Al2CoSr [P21/m, no. 11] by PET-OMat-S (machine-learned potential) -> formation energy from the elements -0.3 eV per atom
Ag2PbC2O6 [P-3, no. 147] by r2SCAN+rVV10 -> formation energy from the elements -1.1 eV per atom
Ni6CoW [P4/mmm, no. 123] by DFT-HSE06 -> formation energy from the elements 0.0 eV per atom
MoTiAs2 [Pmc21, no. 26] by DFT-r2SCAN -> formation energy from the elements -0.7 eV per atom
C10H12N2O8Se2 [P-1, no. 2] by r2SCAN+D3(BJ) -> formation energy from the elements -0.3 eV per atom
NiFeCaSi2 [C2, no. 5] by r2SCAN+rVV10 -> formation energy from the elements -0.5 eV per atom
BiSn4Nb4Sb3 [I4mm, no. 107] by PET-OMat-S (machine-learned potential) -> formation energy from the elements -0.1 eV per atom
SnSiMn6Ge4 [P6/mmm, no. 191] by DFT-PBEsol -> formation energy from the elements -0.1 eV per atom